We ran the tool for HSE06 with many-body dispersion on AuPS₄ (P-1, no. 2) (scheme: MBD-FI, parts: chains) and found that its chain–chain binding energy at the plain HSE06 level (no dispersion) is -26 meV/Å.